tetragonal HfTiZr2O8 (space group #111), -3% axial strain in the [001] direction by optB88-vdW → energy relative to the unstrained cell 10.76 meV/atom, uniaxial stress, positive in tension -10.39 GPa
alpha-quartz SiO2 (space group P3121), +2% biaxial strain in the (11-20) plane by DFT (LDA) → energy relative to the unstrained cell 3.087 meV/atom, mean in-plane stress, positive in tension 2.066 GPa
trigonal tellurium (space group #154), +1.2% axial strain in the [0001] direction by SevenNet-l3i5+D3(BJ) (machine-learned potential) (remark: doubtful: it relaxed to a cell whose proportions differ from the given one's by over 8%) → energy relative to the unstrained cell 0.034 meV/atom, uniaxial stress, positive in tension 0.029 GPa
orthorhombic RbNaLi2O2 (space group #31), -1.2% axial strain in the [001] direction by PET-MAD-S 1.6 (machine-learned potential) → energy relative to the unstrained cell 0.189 meV/atom, uniaxial stress, positive in tension -0.343 GPa
rhombohedral ordered AlP0.4As0.6 (space group #160), biaxially strained by -0.5% in the (0001) plane by PET-OMat-S (machine-learned potential) → energy relative to the unstrained cell 0.607 meV/atom, mean in-plane stress, positive in tension -0.848 GPa
monoclinic Pt2Ni2GeSi3 (space group #6), biaxially strained by +1.6% in the (001) plane by PET-OMat-S (machine-learned potential) → energy relative to the unstrained cell 5.053 meV/atom, mean in-plane stress, positive in tension 3.508 GPa
Ga7Te10 (space group R32), -1.2% uniaxial strain along [1-100] by DFT-PBEsol → energy relative to the unstrained cell 0.585 meV/atom, uniaxial stress, positive in tension -0.424 GPa
MoS2, sheet, +1% uniaxial strain along a shortest lattice vector, other dimensions held by Stillinger-Weber (force field) → energy relative to the unstrained cell 0.912 meV/atom, uniaxial stress, positive in tension 1.027 N/m
cubic platinum (space group #225), biaxially strained by -1% in the (001) plane by PET-OMAD-S (machine-learned potential) → energy relative to the unstrained cell 1.296 meV/atom, mean in-plane stress, positive in tension -1.522 GPa
monoclinic ordered Hf0.5Ti0.5O2 (space group #4), biaxially strained by -2.25% in the (001) plane by PET-OMat-S+D3(BJ) (machine-learned potential) → energy relative to the unstrained cell 14.50 meV/atom, mean in-plane stress, positive in tension -9.965 GPa
Ti8CN3 (space group C222), +3.6% biaxial strain in the (001) plane, other dimensions held by PET-MAD-S 1.6 (machine-learned potential) → energy relative to the unstrained cell 39.33 meV/atom, mean in-plane stress, positive in tension 12.83 GPa
Sn2GeSi3N8 (space group Pm), -2% biaxial strain in the (001) plane by DFT-PBEsol → energy relative to the unstrained cell 8.217 meV/atom, mean in-plane stress, positive in tension -5.260 GPa
orthorhombic WMoGe2Si2 (space group #38), +1% equibiaxial strain in (001), other strain components zero by PET-MAD-S 1.6 (machine-learned potential) → energy relative to the unstrained cell 3.907 meV/atom, mean in-plane stress, positive in tension 4.343 GPa
monoclinic Na2In2GeS6 (space group #9), uniaxial strain ∥ [100]: +2.25%, transverse dimensions constant by PET-OMAD-S (machine-learned potential) → energy relative to the unstrained cell 1.445 meV/atom, uniaxial stress, positive in tension 0.824 GPa
Cr3Si-type Ti3Pt, -1.5% axial strain in the [111] direction by MEAM (force field) → energy relative to the unstrained cell 1.106 meV/atom, uniaxial stress, positive in tension -1.424 GPa
trigonal ordered Mg0.5Zn0.5O (space group #156), uniaxial strain ∥ [1-100]: -1.5%, transverse dimensions constant by DFT-PBE → energy relative to the unstrained cell 1.830 meV/atom, uniaxial stress, positive in tension -2.894 GPa